First-principles data

the gas-phase reaction cyclo[C(CH(CH3)2)CH2CH2CH(CH3)CH2CH] → cyclo[C(CH(CH3)2)CHCH2CH(CH3)CHCH] + H2 | optB88-vdW//PBE0-D3(BJ) (remark: not checked against measurements) | reaction enthalpy at 298 K: 97.5 kJ/mol
the gas-phase protolysis Pt(MeCp)(CH3)3 + HI → Pt(CH3)3I + MeCpH, MeCpH: 1-methylcyclopentadiene | r2SCAN-D4//ωB97X-D3(BJ) (remark: the same calculation in ωB97M-V missed its lab check on transition metals' reaction enthalpies) | reaction enthalpy at 298 K: 2.9 kJ/mol
the gas-phase reaction CH3CH(CH3)NCH2 → CH3CHCH2 + CH2NH | r2SCAN-D4//PBE0-D3(BJ) (remark: not checked against measurements) | reaction enthalpy at 298 K: 97.5 kJ/mol
gas-phase reaction Si(CH3)3(N(CH3)2) + cyclo[OSiH2OSiH2OSiH2OSiH2] → Si(CH3)3(OSiH2OSiH2OSiH2OSiH2N(CH3)2), second reactant: a molecular model of a siloxane ring of four Si; surface modeled: silica | PW6B95-D3(BJ)//ωB97X-D3(BJ) (remark: not checked against measurements) | reaction enthalpy at 298 K: -43.1 kJ/mol
gas-phase reaction Si(CH3)3(NHSi(CH3)3) + cyclo[OSiH2OSiH2OSiH2] → Si(CH3)3(NHSiH2OSiH2OSiH2OSi(CH3)3), second reactant: a molecular model of a siloxane ring of three Si; surface modeled: silica | PBE0-D3(BJ)//ωB97X-D3(BJ) (remark: not checked against measurements) | reaction enthalpy at 298 K: -60.6 kJ/mol
the gas-phase reaction Si(OCH3)3(CH2CH2CH3) + SiH3NHSiH3 → Si(OCH3)2(N(SiH3)2)(CH2CH2CH3) + CH3OH, second reactant: a molecular model of an imide bridge; surface modeled: silicon nitride | PBE0-D3(BJ)//ωB97X-D3(BJ) (remark: not checked against measurements) | reaction enthalpy at 298 K: 17.3 kJ/mol
gas-phase reaction SiH2(CH3)2 → SiH2CH3 + CH3 | r2SCAN+rVV10//PBE0-D3(BJ) (remark: not checked against measurements) | reaction enthalpy at 298 K: 348.6 kJ/mol
gas-phase protolysis IrCp(CO)2 + N2H4 → Ir(NH2NH)(CO)2 + CpH | r2SCAN-D4//ωB97X-D3(BJ) (remark: the same calculation in ωB97M-V missed its lab check on transition metals' reaction enthalpies) | reaction enthalpy at 298 K: 72.1 kJ/mol
gas-phase reaction vtms → Si(CH2)(CH3)2 + C2H4, vtms: vinyltrimethylsilane, SiC5H12 | r2SCAN-D4//PBE0-D3(BJ) (remark: not checked against measurements) | reaction enthalpy at 298 K: 220.3 kJ/mol
gas-phase reaction AlH(CH3)Br → Al(CH3) + HBr | r2SCAN+rVV10//PBE0-D3(BJ) (remark: the same calculation in ωB97M-V missed its lab check) | reaction enthalpy at 298 K: 292.4 kJ/mol
gas-phase reaction GaEt → GaH + C2H4 | ωB97M(2)//PBE0-D3(BJ) (remark: not checked against measurements) | reaction enthalpy at 298 K: 116.5 kJ/mol
gas-phase reaction Rh(CH2CHCHCH2)Cp → RhCp + CH2CHCHCH2 | CCSD(T)//PBE0-D3(BJ) (remark: not checked against measurements) | reaction enthalpy at 298 K: 351.6 kJ/mol
gas-phase reaction PH2(OMe) → PH3 + HCHO | PBE0-D3(BJ) (remark: not checked against measurements) | reaction enthalpy at 298 K: 89.0 kJ/mol | reaction entropy at 298 K and 1 bar: 146 J/(mol K)
gas-phase reaction BH2(SiMe3) → BH + SiHMe3 | PBE0-D3(BJ) (remark: not checked against measurements) | reaction enthalpy at 298 K: 340.4 kJ/mol | reaction entropy at 298 K and 1 bar: 119 J/(mol K)
gas-phase reaction Rh(C2H4)2(acac) → Rh(C2H4)(acac) + C2H4, acac: acetylacetonate | ωB97M(2)//PBE0-D3(BJ) (remark: not checked against measurements) | reaction enthalpy at 298 K: 188.2 kJ/mol
gas-phase reaction Hacac → CH3CCC(CH3)O + H2O, Hacac: acetylacetone (enol) | ωB97M(2)//PBE0-D3(BJ) (remark: not checked against measurements) | reaction enthalpy at 298 K: 177.9 kJ/mol
gas-phase reaction GaH2(OMe) → GaH + MeOH | ωB97M-V//PBE0-D3(BJ) (remark: not checked against measurements) | reaction enthalpy at 298 K: 121.1 kJ/mol | Gibbs energy of reaction at 298 K and 1 bar: 81 kJ/mol | Gibbs energy of reaction at 500 K and 1 bar: 53 kJ/mol | Gibbs energy of reaction at 700 K and 1 bar: 26 kJ/mol
gas-phase reaction SiCl3N(C(CH3)(NCH3))(CH3) → SiCl3NHCH3 + CH3NCCH2 | rev-vdW-DF2//PBE0-D3(BJ) (remark: not checked against measurements) | reaction enthalpy at 298 K: 151.0 kJ/mol
bimolecular gas-phase insertion step SiH₂ + B(CH₃)₃ → CH₃B(CH₃)SiH₂CH₃ | CCSD(T)//ωB97X-D3(BJ) | reaction enthalpy at 298 K: -191.9 kJ/mol
gas-phase reaction MoOCl4 + SiH3OH → MoO(OSiH3)Cl3 + HCl, second reactant: a molecular model of a lone silanol, in its smallest model; surface modeled: silica | ωB97M-V//ωB97X-D3(BJ) (remark: not checked against measurements) | reaction enthalpy at 298 K: -26.5 kJ/mol | Gibbs energy of reaction at 100 °C and 1 bar: -22.5 kJ/mol | Gibbs energy of reaction at 200 °C and 1 bar: -20.8 kJ/mol | Gibbs energy of reaction at 300 °C and 1 bar: -19.2 kJ/mol | Gibbs energy of reaction at 400 °C and 1 bar: -17.4 kJ/mol
gas-phase oxidative addition Rh(MeCp) + SiH2Cl2 → RhH(SiHCl2)(MeCp) | PBE0-D3(BJ)//ωB97X-D3(BJ) (remark: the same calculation in ωB97M-V missed its lab check on transition metals' reaction enthalpies) | reaction enthalpy at 298 K: -224.6 kJ/mol
gas-phase reaction Mo(cyclo[CH2CHCHCHCHCHCH])(CO)2 + C6H5OH → MoH(cyclo[CH2CHCHCHCHCHCH])(OC6H5)(CO)2, second reactant: a molecular model of a phenolic hydroxyl; surface modeled: an oxidised carbon mask, or a resist | PW6B95-D3(BJ)//ωB97X-D3(BJ) (remark: not checked against measurements; a species has a lower, rearranged form) | reaction enthalpy at 298 K: -54.6 kJ/mol
the gas-phase protolysis CoCp(CO)2 + HCl → CoCl(CO)2 + CpH | PBE0-D3(BJ)//ωB97X-D3(BJ) (remark: the same calculation in ωB97M-V missed its lab check on transition metals' reaction enthalpies) | reaction enthalpy at 298 K: 37.3 kJ/mol
gas-phase reaction Si(CH3)3(OCH3) + Si(OH)3(Si(OH)3) → Si(CH3)3(Si(OH)3) + Si(OH)3(OCH3), second reactant: a molecular model of an oxygen vacancy, which is an Si-Si bond; surface modeled: silica | ωB97M-V//ωB97X-D3(BJ) (remark: not checked against measurements) | reaction enthalpy at 298 K: -14.1 kJ/mol | Gibbs energy of reaction at 100 °C and 1 bar: -20.6 kJ/mol | Gibbs energy of reaction at 200 °C and 1 bar: -22.2 kJ/mol | Gibbs energy of reaction at 300 °C and 1 bar: -23.7 kJ/mol | Gibbs energy of reaction at 400 °C and 1 bar: -25.2 kJ/mol